Simulation summary

[DFT-r2SCAN] rutile VO2 [P42/mnm], +0.75% shear strain between [110] and [001]: mean nearest-neighbour (NN) spacing = 1.911 Å, minimum first-shell distance around O = 1.909 Å, maximum first-shell bond length around oxygen = 1.929 Å
[DFT-r2SCAN] Ag1 In1 Pd2 Sc4 [R-3m, #166], ε_biax = +1% in the (11-20) plane, all other strains zero: mean nearest-neighbour (NN) spacing = 2.906 Å, minimum first-shell distance around Sc = 2.879 Å, maximum first-shell bond length around scandium = 3.400 Å
[HSE06+D3] C13H12N2O2 [P-1, #2], ε_biax = +2.4% in the (001) plane, all other strains zero: mean nearest-neighbour (NN) spacing = 1.149 Å, minimum first-shell distance around C = 1.081 Å
[DFT-HSE06] Cd1 Pb4 S5 [I4/mmm, #139], ε = +2% along [100], all other strain components zero: mean nearest-neighbour (NN) spacing = 2.710 Å, minimum first-shell distance around S = 2.584 Å, maximum first-shell bond length around sulfur = 3.317 Å
[r2SCAN+D3(BJ)] S5 Te3 Zr4 [Pm, #6], in the Pt4S5Te3 lattice (remark: doubtful: a control may not isolate what it is meant to, or may not be quite as described): mean nearest-neighbour (NN) spacing = 2.557 Å, average Zr-site bond length (6 nearest neighbors) = 2.630 Å
[DFT-r2SCAN] Cd5 Hg6 Se4 Te8 Zn1 [Fmm2, #42], +1.2% shear, axes [100] and [010]: mean nearest-neighbour (NN) spacing = 2.732 Å, minimum first-shell distance around Hg = 2.708 Å, maximum first-shell bond length around mercury = 2.837 Å
[r2SCAN+D3(BJ)] C2HCl5 [Pnma, #62], ε = +2.4% along [001], all other strain components zero: mean nearest-neighbour (NN) spacing = 1.573 Å, minimum first-shell distance around Cl = 1.768 Å, maximum first-shell bond length around chlorine = 1.778 Å
[DFT-PBEsol] CoPt2 [Immm], spins up-down-up-down: mean nearest-neighbour (NN) spacing = 2.641 Å
[DFT-PBEsol] Au2 In2 Pd3 [C2/m, #12], in the Pd3Cu2In2 lattice: mean nearest-neighbour (NN) spacing = 2.664 Å, average Au-site bond length (12 nearest neighbors) = 2.782 Å
[DFT-r2SCAN] SrMg2Ag4 [I4/mmm], +3% uniaxial strain along [110], other dimensions held: mean nearest-neighbour (NN) spacing = 2.880 Å, minimum first-shell distance around Ag = 2.826 Å, maximum first-shell bond length around silver = 3.503 Å
[DFT-r2SCAN] C4 Hf1 W2 Zr1 [C2/m, #12], in the ZrW2TaC4 lattice: mean nearest-neighbour (NN) spacing = 2.204 Å, average Hf-site bond length (6 nearest neighbors) = 2.266 Å
[DFT-HSE06] cubic K2TeBr6 [Fm-3m], -3% uniaxial strain along [001], other dimensions held: mean nearest-neighbour (NN) spacing = 2.934 Å, minimum first-shell distance around Br = 2.684 Å, maximum first-shell bond length around bromine = 2.694 Å
[DFT-r2SCAN] Ce1 In1 Pt4 [F-43m, #216], ε_biax = +2% in the (001) plane, all other strains zero: mean nearest-neighbour (NN) spacing = 2.862 Å, minimum first-shell distance around Ce = 3.175 Å, maximum first-shell bond length around cerium = 3.344 Å
[DFT-r2SCAN] B2NSb, sheet: mean nearest-neighbour (NN) spacing = 1.653 Å, distance between the outermost atomic planes = 2.795 Å, lattice parameter a = 5.072 Å, b = 5.297 Å, average Sb-site bond length (3 nearest neighbors) = 2.244 Å
[DFT-r2SCAN] Al5 Cu1 Fe1 La1 [Imm2, #44], +4.5% shear, axes [001] and [010]: mean nearest-neighbour (NN) spacing = 2.483 Å, minimum first-shell distance around La = 3.225 Å, maximum first-shell bond length around lanthanum = 3.656 Å
[r2SCAN+D3(BJ)] S4 Te2 Ti3 [P-3m1, #164], ε_biax = -2.25% in the (0001) plane, all other strains zero: mean nearest-neighbour (NN) spacing = 2.475 Å, minimum first-shell distance around Ti = 2.369 Å, maximum first-shell bond length around titanium = 2.426 Å
[DFT-r2SCAN] Ca2 O3 Ta1 [C2/m, #12] (remark: doubtful: the cells may be in different spin or electronic states, so their differences needn't come from the stated change): mean nearest-neighbour (NN) spacing = 2.287 Å, lattice parameter a = 5.562 Å, b = 10.28 Å, length of lattice vector c = 3.115 Å, average Ta-site bond length (6 nearest neighbors) = 2.284 Å
[DFT-r2SCAN] Pb4Hf3O10 [I4/mmm], on the lattice of Ba4Hf3O10: mean nearest-neighbour (NN) spacing = 2.238 Å, avg. 1NN shell distance (Pb site) = 2.919 Å
[DFT-PBEsol] Ca1 Se4 Sr3 [Pm-3m, #221], +2.25% shear, axes [110] and [001]: mean nearest-neighbour (NN) spacing = 3.066 Å, minimum first-shell distance around Sr = 3.066 Å, maximum first-shell bond length around strontium = 3.066 Å
[DFT-HSE06] Cu3 Sc3 Se8 Si1 [P-4, #81], in the Cu3Ga3SiSe8 lattice: mean nearest-neighbour (NN) spacing = 2.369 Å, average Sc-site bond length (4 nearest neighbors) = 2.527 Å
[DFT-PBEsol] In1 Mn1 N1 Zn2 [P4/mmm, #123], in the MnCo2InN lattice (remark: doubtful): mean nearest-neighbour (NN) spacing = 2.047 Å
[DFT-r2SCAN] perovskite yttrium scandate, ε = -3% along [001], all other strain components zero: mean nearest-neighbour (NN) spacing = 2.099 Å, minimum first-shell distance around Sc = 2.061 Å, maximum first-shell bond length around scandium = 2.118 Å
[DFT-r2SCAN] Ba1 Bi2 Sr1 Zn1 [Cmc21, #36], in the BaCaZnBi2 lattice: mean nearest-neighbour (NN) spacing = 3.054 Å, average Sr-site bond length (7 nearest neighbors) = 3.296 Å
[DFT-r2SCAN] C4 Hf1 P1 Ti4 [I4/mmm, #139], in the HfZr4C4P lattice: mean nearest-neighbour (NN) spacing = 2.190 Å, average Ti-site bond length (6 nearest neighbors) = 2.393 Å